Calculated properties

gaseous In(CF3) (name: (trifluoromethyl)indium) was studied in PBE0-D3(BJ)//ωB97X-D3(BJ) (remark: not checked against measurements), where its vertical ionization energy equals 8.60 eV, its adiabatic ionization energy equals 7.90 eV, its vertical electron affinity equals 0.74 eV, its adiabatic electron affinity equals 0.81 eV and its anion vertical detachment energy equals 0.86 eV.

Within r2SCAN+rVV10//rev-vdW-DF2, the reaction tmeda* → CH3N(CH3)CH2CHN(CH3)CH3* + H* on Si-terminated CoSi2(111) (tmeda: tetramethylethylenediamine) (remark: the same calculation in rev-vdW-DF2 missed its lab check) is found to have an activation barrier from the adsorbed reactant of 1.06 eV and an energy of the transition state relative to the gas-phase reactant of -0.82 eV.

gaseous CClBrI⁺ (singlet, cation of: bromochloroiodomethyl radical) was studied in ωB97X-D3(BJ), where its Hirshfeld charge on the C atom equals 0.05 e, its Hirshfeld charge on the Cl atom equals 0.25 e, its Hirshfeld charge on the Br atom equals 0.30 e and its Hirshfeld charge on the I atom equals 0.40 e.

thermal ALD of molybdenum films on Mo(110) from MoOF<sub>4</sub>, with H<sub>2</sub> as the second reactant (doses: 10 Pa for 2 s then 100 Pa for 10 s, with 5 s purges) was studied in a mean-field microkinetic model on optB88-vdW//rev-vdW-DF2 (worse than guessing on published processes) (remark: this model missed its lab check; saturation is unsure, as dense layers rebuild the surface; self-limited growth), where its net Mo growth per cycle (300 °C) equals 0.48 atoms/nm² and its net Mo growth per cycle (400 °C) equals 1.2 atoms/nm².

The band of the umbrella of GeH3 bonded to Ge (one mode per cell) at the reacting site after the step GeH4(g) → GeH3* + H* (at neighbouring atoms of two dimers in one row (bare Si and bare Ge)) on clean Si(001)-2×1 (2.4 nm² cell) was studied in rev-vdW-DF2 (remark: the product may have lower forms), where its harmonic wavenumber equals 736 cm-1.

single Ti adatom on freestanding single-layer h-BN with an N-centred tetravacancy (central N and its three neighbours removed) was studied in RPBE on r2SCAN+rVV10 geometries (remark: the same calculation in r2SCAN+rVV10 missed its lab check), where its binding energy (at its deepest site, against the free atom, positive if bound) equals 10.05 eV and its energy relative to an adatom on the pristine sheet (at its deepest site) equals -9.68 eV.

A surface Hf atom (bonded to 5 O, and to F of the adsorbate; 1.0 Å below the adsorbate-free surface's top heavy atom) beside reacted NF3 (split into NO (with O from the slab, with no bond to the surface) and 3 × F (on Hf)) on bare monoclinic-phase HfO<sub>2</sub> (-111) substrate (adsorbate coverage of 0.76 per nm²) was studied in r2SCAN ΔSCF on r2SCAN+rVV10 geometries (remark: its lab check passed, but had no case like this; other products may be lower; less sure for a transition metal in a compound), where its core-level Hf 4f7/2 binding-energy shift (relative to the substrate's own line) equals 0.52 eV, its initial-state part of the Hf 4f7/2 shift (relative to the substrate's own line) equals 0.34 eV and its final-state (screening) part of the Hf 4f7/2 shift (relative to the substrate's own line) equals 0.18 eV.

Within DFT (PBEsol), t-phase Hf<sub>0.5</sub>Zr<sub>0.5</sub>O<sub>2</sub> (P42/nmc) with 18.8% Cr (cation-site basis) and 4.69% compensating O vacancies (O-site basis) (no applied stress, one SQS realization with cell contents Hf<sub>13</sub>Zr<sub>13</sub>Cr<sub>6</sub>O<sub>61</sub>) (remark: not checked against measurements; the tetragonal cell is distorted, and is tetragonal only on average) is found to have a shortest edge of the pseudocubic cell of 5.035 Å, a middle edge of the pseudocubic cell of 5.037 Å and a longest edge of the pseudocubic cell of 5.152 Å.

An In atom (with a share of the trapped electrons; neighbours O at 2.16, 2.25, 2.30 and 2.39 Å; nearest metal In at 3.04 Å; 5.12 Å from the defect) at an O vacancy holding one H (charge -1; as H on metal; the missing O was bonded to 1 In, 1 Ga and 1 Zn; nearest metals Ga at 1.8 Å, Zn at 2.1 Å, In at 2.3 Å, Zn at 2.9 Å and Zn at 3.2 Å) in low-density a-InGaZnO<sub>4</sub> model with ρ = 5.24 g·cm⁻³ was studied in r2SCAN meta-GGA (remark: such values missed their lab check, which had only other elements; a learned potential made the glass; it may ionize in a larger cell; metals trap two of the electrons, and in HSE06 such forms are almost never as stable as charge +1), where its quadrupole coupling C_Q of ¹¹⁵In equals -190 MHz and its field-gradient asymmetry η equals 0.42.

hexafluoroacetylacetone (enol) adsorbed on hydroxylated monoclinic ZrO2(-111), with 4.5 bridging OH per nm² (coverage 0.75 per nm², reacted: split into C5HO2F6 (on Zr) and H (on O), 1 O-H bond opened) was studied in r2SCAN+rVV10 (remark: not checked against measurements; other products may be lower), where its reactive adsorption energy from the gas (negative if exothermic) equals -2.10 eV.

interstitial O in a stack of amorphous HfO2 between TiN(001) electrodes (3.2 Å inside the electrode from interface 1, 8.6×10¹³ per cm²) was studied in DFT (PBEsol) (remark: one site in one model; not checked against measurements), where its formation energy at the electrode's Fermi level (against O2 molecules) equals 1.55 eV.

gaseous TiCl2(OH) (name: dichloro(hydroxo)titanium) was studied in binary-encounter-Bethe (BEB) theory on Hartree-Fock orbitals with an ωB97M-V threshold (remark: not checked against measurements; Hartree-Fock's electronic state may differ from DFT's), where its total electron-impact ionization cross section at 10 eV equals 0.206 Å², its total electron-impact ionization cross section at 12 eV equals 0.610 Å², its total electron-impact ionization cross section at 15 eV equals 1.89 Å², its total electron-impact ionization cross section at 20 eV equals 4.67 Å², its total electron-impact ionization cross section at 30 eV equals 8.19 Å² and its total electron-impact ionization cross section at 50 eV equals 11.0 Å².

the anatase polymorph of TiO<sub>2</sub> with 1 Ca and 2 Ta incorporated substitutionally at Ti sites for every 16 formula units (most stable configuration found, fully relaxed cell, P1 symmetry) was studied in DFT (PBEsol) (remark: not checked against measurements), where its lowest zone-center optical phonon (48-atom cell, no LO-TO splitting) equals 52 cm-1 and its highest zone-center optical phonon (48-atom cell, no LO-TO splitting) equals 921 cm-1.

Within optB88-vdW//rev-vdW-DF2, the reaction CO* → C* + O* on Ni-terminated δ-Ni2Si(100) (axes b < a < c) (remark: not checked against measurements) is found to have a reaction energy (each species adsorbed separately) of 1.38 eV.

the gas-phase ligand exchange WOCl4 + AlH3 → WH(O)Cl3 + AlH2Cl was studied in ωB97X-D3(BJ), where its W-H distance (new bond in the first product) equals 1.69 Å, its W-H Mayer bond order (new bond in the first product) equals 0.91, its Hirshfeld charge on the W in the first product equals 0.64 e, its Al-Cl distance (new bond in the second product) equals 2.10 Å, its Al-Cl Mayer bond order (new bond in the second product) equals 1.18 and its Hirshfeld charge on the Al in the second product equals 0.52 e.

Within harmonic transition-state theory on rev-vdW-DF2, the reaction SiF4* → SiF3* + F* on Si-terminated tetragonal MoSi2(112) precovered with 7.3 Si per nm² (1.24 nm² cell) (remark: this method missed its lab check on clean surfaces' barriers; the surface itself rearranges; the layer rearranges into a lower form than its reference; the search may have missed a lower arrangement of the layer) is found to have a log10 of the backward rate constant in s⁻¹ (300 °C, per site at unit coverages) of 1.6.

Ru diffusing by the vacancy mechanism in hexagonal molybdenum monocarbide (P-6m2) (Mo sublattice, paired with V_Mo, rich limits at the elemental references or the onset of spontaneous vacancy formation, other compounds not considered) was studied in PBEsol on r2SCAN geometries (remark: the same calculation in r2SCAN missed its lab check; diffusion in real samples may be far faster), where its activation energy of diffusion with equilibrium vacancies (Mo-rich) equals 9.50 eV and its activation energy of diffusion with equilibrium vacancies (C-rich) equals 9.05 eV.

the bond scission of adsorbed CH<sub>2</sub>NH that gives CH<sub>2</sub>N* and H* on copper (111) was studied in rev-vdW-DF2, where its N-H distance in the transition state (breaking bond) equals 1.52 Å, its magnitude of the transition state's imaginary frequency (rigid slab) equals 1227 cm-1, its net Bader charge on the adsorbate in the transition state equals -0.37 e and its zero-point correction to the forward barrier equals -0.22 eV.

the decomposition of chemisorbed or physisorbed PH<sub>2</sub> to surface-bound PH and H on Al/Co-terminated CoAl(110) was studied in RPBE//rev-vdW-DF2, where its activation barrier from the adsorbed reactant equals 0.31 eV.

The point defect Ta<sub>Al</sub> in CuAu-ordered GaAlAs<sub>2</sub> (P-4m2) (ordered phase of the alloy) was studied in r2SCAN meta-GGA (remark: the spin is unsure), where its unpaired electrons (charge +2) equals 0.0, its unpaired electrons (charge +1) equals 1, its unpaired electrons (charge 0) equals 2, its local moment on the Ta atom (charge +1, in its PAW sphere) equals 0.62 μB and its local moment on the Ta atom (charge 0, in its PAW sphere) equals 1.16 μB.

the P-4m2 phase of Si<sub>3</sub>Ge with arsenic substituted for 2.08% of its germanium atoms (2.5×10²⁰ dopants per cm³) (ordered alloy, periodic dopants in charge state q = 0, undoped lattice parameters from r2SCAN, w/o SOC) was studied in TASK on r2SCAN geometries (remark: the same calculation in HSE06 missed its lab check; the sampled k-points may miss some valleys), where its Fermi level above the valence band edge equals 1.003 eV, its optical effective mass of the electrons equals 0.448 m_e and its unscreened plasma energy equals 0.880 eV.

Be-doped rock-salt MgO (2 Be replacing Mg in 16 formula units) (one quasi-random cell, (001) film at -1% biaxial strain, space group P1, pseudocubic axes a ≤ b, single domain at 0 K and fixed strain) was studied in r2SCAN+rVV10 with PBEsol's Born charges and ε∞ (remark: not checked against measurements; r2SCAN+rVV10 misses the rise in permittivity seen in real (Be,Mg)O films), where its permittivity between fields of ±1 MV/cm (normal to the film) equals 10.2, its polarization induced by 1 MV/cm (normal to the film, in the stiffer sense) equals 0.81 μC/cm² and its energy density stored at 1 MV/cm (normal to the film, in the stiffer sense) equals 0.41 J/cm³.

Si–H bond scission by HF<sub>2</sub>⁻(aq) in the SiGe model cluster Si(GeH<sub>3</sub>)(OH)<sub>2</sub>–H (explicit solvation by 3 further H2O, 1 mol dm⁻³ etchant, by an associative mechanism) was studied in LC-ωPBE-D3(BJ)/SMD//B3LYP-D4 (remark: this method missed its lab check), where its Gibbs energy barrier at 25 °C (largest rise from the reactants or any minimum reached first) equals 62.4 kJ/mol and its log10 of the Eyring rate per bond in s⁻¹ (25 °C, 1 mol/L of etchant) equals 1.9.

The point defect O<sub>Ge</sub> in germanium (net charge -2, off-centre O in the optimised geometry, akin to an interstitial with an adjacent vacancy) was studied in DFT (PBEsol) (remark: rough, as its electronic state depends on the k-points; rough, as it relaxed to another structure than r2SCAN's; that move may be an artifact of one k-point; rough, as its distortion may be an artifact of one k-point), where its distance from O to Ge (the nearest Ge among the neighbors of O and of its starting site) equals 1.86 Å, its distance from O to Ge (the 2nd nearest Ge among the neighbors of O and of its starting site) equals 1.88 Å, its distance from O to Ge (the 3rd nearest Ge among the neighbors of O and of its starting site) equals 2.79 Å, its distance from O to Ge (the 4th to 5th nearest Ge among the neighbors of O and of its starting site) equals 2.97 Å and its distance from O to Ge (the 6th nearest Ge among the neighbors of O and of its starting site) equals 3.24 Å.

the reaction SiF* + H* → HF* + Si* on Ni/Si-terminated NiSi(010) (axes b < a < c) was studied in optB88-vdW//rev-vdW-DF2 (remark: the same calculation in rev-vdW-DF2 missed its lab check), where its activation barrier from the separately adsorbed reactants equals 2.35 eV.

Within RPBE//rev-vdW-DF2, SiH3 adsorbed on Ru(0001) precovered with 11.8 Si per nm² (1.02 nm² cell) (remark: the same calculation in rev-vdW-DF2 missed its lab check on clean surfaces; the surface itself rearranges; the layer rearranges into a lower form than its reference) is found to have a formation energy (against SiH4(g) and H2(g)) of -0.62 eV and a change in adsorption energy from the clean surface (positive if weaker) of 1.33 eV.

Within HSE06 hybrid DFT, ZrO<sub>2</sub>:Zn (Pca2₁, 6.25% cation-site substitution, 3.12% of O sites vacant for charge balance) (no applied stress, one SQS realization with cell contents Zr<sub>30</sub>Zn<sub>2</sub>O<sub>62</sub>) (remark: not checked against measurements) is found to have a mean optical permittivity of 4.58.

one indium atom adsorbed on a graphene sheet was studied in r2SCAN+rVV10 (remark: this method missed its lab check on barriers), where its hopping diffusion barrier in the easiest direction equals 0.084 eV.

GeCl<sub>2</sub>⁺ formation from gas-phase GeOCl<sub>2</sub> (e⁻ + GeOCl<sub>2</sub> → GeCl<sub>2</sub>⁺ + O + 2e⁻) was studied in B2GP-PLYP-D3(BJ)//ωB97X-D3(BJ) (remark: not checked against measurements), where its thermochemical threshold energy at 0 K equals 13.43 eV.

anatase TiO<sub>2</sub> (101) (bulk I41/amd, free-standing slab, 4 cation layers) (2×1 surface supercell (39 Å²), each surface carrying 2 additional O as peroxo species) was studied in r2SCAN on r2SCAN+rVV10 geometries (remark: not checked against measurements), where its surface energy (mean of both faces, relative to the crystal and free O2 at 0 K) equals 1.29 J/m2, its energy change from the bare film (per O added as a peroxide, taking up O2, negative if favorable) equals 0.754 eV and its magnitude of the difference between its faces' vacuum levels equals 0.01 eV.

Within r2SCAN-D4//ωB97X-D3(BJ), the electron-induced dipolar dissociation of gaseous SOF<sub>3</sub> into F⁻ and SOF<sub>2</sub>⁺ (remark: not checked against measurements) is found to have a thermochemical threshold energy at 0 K of 9.92 eV.

Within r2SCAN meta-GGA, ZrO<sub>2</sub>:Mn (Pca2₁, 9.38% cation-site substitution, 4.69% of O sites vacant for charge balance) (stress-free, one Zr<sub>29</sub>Mn<sub>3</sub>O<sub>61</sub> SQS, homogeneous ferroelectric reversal along the tetragonal-mediated path) (remark: not checked against measurements; a more distorted form of the stress-free polar phase is lower; an electronic state is unsure; the tetragonal structure is no minimum here, so the path may pass by others) is found to have an energy of the reversed state relative to the start, with the dopants left in place of 9.2 meV per formula unit and a spontaneous polarization (half the charge switched along c) of 40.2 μC/cm².